HfO₂/SiO₂ bilayer on (001) silicon, O atom (bonded to 2 Si at 1.66 to 1.67 Å with an angle of 130°; bonded to the added Si; 0.4 Å into the amorphous HfO2 from the SiO2/HfO2 interface nearest the channel's lower face) at Si on Hf's site (charge 0; 1.9 Å into the amorphous HfO2 from the SiO2/HfO2 interface nearest the channel's lower face) in a stack by PBEsol ΔSCF on HSE06 geometries (remark: atoms' shifts narrowly missed their lab check; one small model of the interface; includes a wider rearrangement of the stack; includes this model's interface dipole) => ΔEB(O 1s) relative to the average inside the defect-free amorphous SiO₂ on the upper channel surface 0.03 eV, initial-state term of the O 1s binding-energy shift relative to the average line in the amorphous SiO₂ on the channel's top face without the defect 0.24 eV, screening contribution to the O 1s CLS vs. the mean line in defect-free amorphous SiO₂ on the upper face of the channel -0.21 eV